First-principles data

ordered Mg0.5Zn0.5Se0.25Te0.75 (No. 115), using the Cd2Zn2SeTe3 cell parameters | DFT (PBEsol) (remark: without LO-TO splitting) | maximum zone-center phonon frequency (no LO-TO splitting): 302 cm⁻¹
Zr3Pt2LiZn3 (No. 189) | DFT (PBEsol) (remark: without LO-TO splitting) | maximum zone-center phonon frequency (no LO-TO splitting): 439 cm⁻¹
stannite Cu2CdSnSe4 (No. 121) | PET-OMAD-S (machine-learned potential) | G_VRH: 19.77 GPa | isotropic Young's modulus in the Voigt–Reuss–Hill (VRH) scheme: 53.44 GPa | elastic modulus C11: 75.69 GPa | elastic modulus C12: 52.69 GPa | elastic modulus C13: 52.47 GPa | elastic modulus C33: 72.74 GPa
Ba2In3Ge (No. 166) | DFT (PBEsol) | elastic modulus C33: 69.99 GPa | elastic modulus C44: 27.60 GPa | Hill-averaged Poisson ratio: 0.230 | longitudinal acoustic velocity (polycrystalline average): 3.388 km/s | polycrystalline shear wave velocity: 2.007 km/s | elastic Debye temperature θ_D: 217.6 K